{"formula": "CClN", "sg": "Pmmn, orthorhombic", "case": "at 1.5 GPa", "xc": "PBEsol+D3(BJ)", "computed minimum vertical band gap [eV]": 5.569}
{"formula": "Cd5ZnSe3Te3", "sg": "P3m1", "xc": "Stillinger-Weber (force field)", "minimum optical phonon frequency ω_min at the Γ point (imaginary modes negative) [cm^-1]": 29.73}
{"formula": "SrTiH4", "sg": "R-3m, rhombohedral", "case": "at 8 GPa", "xc": "HSE06", "density of states within about 0.2 eV of the Fermi energy [states/eV per atom]": 0.174}
{"formula": "barium orthosilicate", "sg": "P21/m, monoclinic", "case": "(100)-plane biaxial strain: -1.2%", "xc": "HSE06", "unit cell dimension a [Å]": 5.903, "cell length b [Å]": 5.655, "c [Å]": 7.685, "calculated density [g/cc]": 4.877, "mean nearest-neighbour (NN) spacing [Å]": 1.922, "d_min(Si–first shell) [Å]": 1.631, "measured": "unstrained Ba2SiO4 (Pnma): density = 5.48 g/cm³ (Eu2+-activated phosphor)"}